{"formula": "Zr3ON", "sg": "R-3", "case": "neutral N vacancy", "xc": "r²SCAN with the RPA's correction", "RPA-corrected nitrogen vacancy formation energy [eV]": 3.45}
{"formula": "rock-salt YN", "sg": "Fm-3m", "case": "neutral N vacancy", "xc": "r²SCAN with the RPA's correction", "RPA-corrected nitrogen vacancy formation energy [eV]": 2.81}
{"formula": "Y3Co2B2N3", "sg": "I4/mmm", "case": "neutral N vacancy", "xc": "r²SCAN with the RPA's correction", "RPA-corrected nitrogen vacancy formation energy [eV]": 3.25}
{"formula": "trigonal Li2TiN2", "sg": "P-3m1", "case": "neutral N monovacancy", "xc": "r²SCAN with the RPA's correction", "RPA-corrected nitrogen vacancy formation energy [eV]": 2.98}